Calculated properties

Task: estimate the DD-PBE0 on HSE06 geometries result for the V$_{Zn}$–W$_{In}$ center in monoclinic InGaZnO$_4$ (IGZO) (P2/m) (Ga and Zn ordered in rows, charge +2, spin 1/2, on the In site with 6 O at a mean 2.19 Å, about C1 symmetry) (remark: not fully relaxed).
Answer: net spin on all the Ga atoms -0.01 electrons, net spin on all the In atoms 0.00 electrons, net spin on all the O atoms 1.01 electrons, net spin on all the W atoms 0.00 electrons and net spin on all the Zn atoms 0.00 electrons

Task: estimate the DD-PBE0 on HSE06 geometries result for Ti$_{i}$ in wurtzite gallium nitride (charge +2, spin 1, about C3v symmetry).
Answer: net spin on all the Ga atoms 0.20 electrons, net spin on all the N atoms 0.38 electrons and net spin on all the Ti atoms 1.42 electrons